crystal & symmetry & system & theory & remark & result \\
\hline
TiHf4S6Se4 & P3m1, #156 & +0.5% uniaxial strain along [1-100] & r2SCAN+D3(BJ) & without LO-TO splitting & highest phonon wavenumber at q = 0 (without LO–TO splitting) 330 1/cm \\
CdCu2SiSe4 & I-42m, #121 & - & PET-OMat-S+D3(BJ) (machine-learned potential) & - & lowest zone-centre optic mode frequency (negative when imaginary) 33.93 1/cm \\